Computed values

Q: What does DFT-r2SCAN give for V_O-mediated N_O diffusion in polar orthorhombic HfO2 (1+ charge state) (remark: this method missed its lab check)?
A: The migration energy along the [0 0 1] direction is 1.24 eV.

Q: What does DFT-HSE06 give for the (10-11) surface of Rb4CdBr6 (R-3c, No. 167) (terminated by Br over 2 Rb, from the bulk band edges)?
A: The IP is 6.3 eV.

Q: What does DFT-HSE06 give for the (01-12) surface of InMoO4 (P-3m1) (ending in 2 O over O, from the bulk band edges)?
A: The conduction band minimum below the vacuum level is 3.3 eV.

Q: What does DFT-HSE06 give for substitutional magnesium on the hafnium site adjacent to substitutional yttrium on the zirconium site (Mg_Hf–Y_Zr) in HfZrO4 (Pc, No. 7) (compositionally ordered alloy) (remark: the host may rearrange around Mg_Hf–Y_Zr(0))?
A: The net spin moment at charge 0 is 1 μ_B.

Q: What does DFT-r2SCAN give for a neutral Te vacancy in Te2O5 (P21) (site 2a at 0.14 0 0.38, Te-rich)?
A: The change in net magnetisation is 0.0 μ_B.

Q: What does r²SCAN with HSE06 band edges give for substitutional carbon on the oxygen site (C_O) in Y3CuO6 (P-1, No. 2) (site multiplicity 2, Wyckoff letter i, coordinates 0.15, 0.29, 0.39) (remark: further charges may be stable)?
A: The spectral width of the emission at T = 300 K (h⁺ capture, initial q = +1) is 0.48 eV.

Q: What does DFT-r2SCAN give for the (010) surface of Co2Al9 (P21/c) (ending in Al over Al)?
A: The electron work function is 4.3 eV.

Q: What does DFT-HSE06 give for substitutional nitrogen on the oxygen site (N_O) in tetragonal LiBO2?
A: The (+/2+) charge transition level above the VBM is 1.33 eV, the (+/2+) charge transition level below the CBM is 7.88 eV, the (0/+) charge transition level above the VBM is 1.73 eV, the (0/+) charge transition level below the CBM is 7.48 eV, the (−/0) charge transition level above the VBM is 3.39 eV and the (−/0) charge transition level below the CBM is 5.82 eV.